Computed values

Within a mean-field microkinetic model on r2SCAN+rVV10//rev-vdW-DF2 (worse than guessing on published processes), thermal ALD of Ir on Ir(211) from Ir(EtCp)(chd), then HCOOH (doses: 10 Pa for 2 s then 100 Pa for 10 s, with 5 s purges, chd: 1,3-cyclohexadiene) (remark: this model missed its lab check; every site acts as a step edge in the model; the precursor already loosens a ligand as it lands; the model has no sink for the precursor's carbon, so any that stays limits growth; no growth of Ir, with solid C favoured; that may be false, as this functional puts deposition too far uphill) is found to have a net Ir growth per cycle at 100 °C of 0.00 atoms/nm², a net Ir growth per cycle at 200 °C of 0.00 atoms/nm², a net Ir growth per cycle at 300 °C of 0.00 atoms/nm² and a net Ir growth per cycle at 400 °C of 0.029 atoms/nm².